DFT results

formula; case; functional; remark; Fermi contact hyperfine parameter a of ¹¹⁵In [MHz]; axial component of the ¹¹⁵In hyperfine tensor, (A∥ − a_iso)/2 [MHz]
bixbyite diindium trioxide; (V_In–H_i) defect complex, charge -1, spin 1/2, on the In site with 6 O at a mean 2.19 Å, about C1 symmetry, nucleus: In with 6 O at 2.09 to 2.21 Å, 2.18 Å from the atom with the most spin; PBEsol on HSE06 geometries; "this charge is never the stable one; the isotropic part lacks core polarization"; -116; -2.46